Calculated properties

Ba4Pd (space group #10) by r²SCAN+rVV10 → atomic volume 52.5 Å^3/atom
WNi8 (space group I4/mmm) by r2SCAN → shear modulus G 101 GPa, E 265 GPa